Ge incorporated on the O sublattice (GeO) in Ca4IrO6 (R-3c) (1 in 24) was studied in r2SCAN+rVV10, where its net spin magnetisation per cell equals 2 Bohr magnetons and its largest atomic spin magnetic moment equals 0.446 Bohr magnetons.
A neutral I vacancy (VI) in HfTeHI (R3m) (28-atom cell) was studied in rVV10 (remark: doubtful: the moment doesn't fit the electron count, so bands are partly filled on this k-mesh), where its net spin magnetisation per cell equals 0.847 Bohr magnetons and its largest atomic spin magnetic moment equals 0.044 Bohr magnetons.
Within r2SCAN+D3(BJ), a neutral Al vacancy (VAl) in InAlB2N4 (Pmm2) (32-atom cell) is found to have a net spin magnetisation per cell of 1 Bohr magnetons and a largest atomic spin magnetic moment of 0.349 Bohr magnetons.
Li incorporated on the Ni sublattice (LiNi) in Cs2Ni3S4 (P6_3/mmc) (1 in 12) was studied in DFT (r2SCAN) (remark: doubtful: the moment doesn't fit the electron count, so bands are partly filled on this k-mesh), where its net spin magnetisation per cell equals 0.871 Bohr magnetons and its largest atomic spin magnetic moment equals 0.255 Bohr magnetons.